Simulation summary

Task: estimate the PBEsol result for MnNiO2 [Cmmm, #65].
Answer: density of states within about 0.4 eV of the Fermi level 0.572 states/eV per atom, spin polarisation near the Fermi level 16.83 %, highest zone-centre vibration of the computed cell 448.1 cm⁻¹ and largest spin moment on one atom 3.832 μB